- cubic CoSi(110) covered by rhombohedral Ni3Se2(10-11): r2SCAN+rVV10 work of separation 1.85 J/m2, shortest distance across the interface 2.26 Å, interfacial contact potential -0.48 eV
- Au(111) on a Ti-terminated Ti2SC(0001) (211 MAX type) substrate: r2SCAN+rVV10 work of separation 4.02 J/m2, interfacial work of adhesion (bounded above by 2γ of the metal) 2.45 J/m2, contact angle (CA) 0 degrees, interfacial separation 2.35 Å
- Pb(001) on a LiTaO3(10−10) (lithium niobate type) substrate: r2SCAN+rVV10 (remark: this method failed a lab check: a work of adhesion's change between two substrates) work of separation 0.28 J/m2, interfacial work of adhesion (bounded above by 2γ of the metal) 0.28 J/m2, contact angle (CA) 114 degrees
- cubic BAs(110) covered by monoclinic Ni3Sn4(001): r2SCAN+rVV10 (remark: this method failed a lab check: work of separation) work of separation 1.36 J/m2
- orthorhombic InI(010) covered by C15 ZrW2(100): r2SCAN+rVV10 (remark: this method failed a lab check: work of separation) work of separation 2.19 J/m2
- F-43m BeTe(110) on P-3m1 CaMg2N2(10-11): r2SCAN+rVV10 work of separation 0.54 J/m2, shortest distance across the interface 1.55 Å, dipole-induced potential shift at the interface 1.10 eV
- Cmcm SrSn(010) on P63/mmc RhTe(10-10): r2SCAN+rVV10 work of separation 1.05 J/m2, shortest distance across the interface 3.13 Å, interfacial contact potential -2.67 eV
- Cu(001) on a MoSi2(001) (molybdenum disilicide type) substrate: r2SCAN+rVV10 work of separation 3.43 J/m2, interfacial work of adhesion (bounded above by 2γ of the metal) 3.43 J/m2, contact angle (CA) 46 degrees, interfacial separation 1.56 Å